Calculated properties

Crystal & System & Theory & Result \\
\hline
SiO₂ (silicon dioxide) & recoiling O atom, α-quartz structure, bonded to 2 Si, 180-atom cell at 0 K, kicked about 3° off the line of one of its bonds, towards that neighbour, 3° from pointing at a bonded neighbour, 71° from the c axis, on a line that passes 0.1 Å from the Si atom 1.6 Å ahead & r2SCAN molecular dynamics & peak displacement of the struck atom (35.7 eV recoil) 1.52 Å; peak displacement of the struck atom (42.8 eV recoil) 1.87 Å \\
WS₂ (tungsten disulphide) & recoiling S atom, 2H polytype, bonded to 3 W, 150-atom cell at 0 K, at r2SCAN+rVV10's lattice, kicked about 3° off [0001], 47° from pointing at a bonded neighbour, on a line that passes 0.2 Å from the S atom 3.1 Å ahead & r2SCAN molecular dynamics & peak displacement of the struck atom (6.91 eV recoil) 0.81 Å; peak displacement of the struck atom (11.9 eV recoil) 1.07 Å; peak displacement of the struck atom (20.6 eV recoil) 2.04 Å; peak displacement of the struck atom (24.8 eV recoil) 3.26 Å; peak displacement of the struck atom (29.7 eV recoil) 3.63 Å; peak displacement of the struck atom (32.6 eV recoil) 3.74 Å \\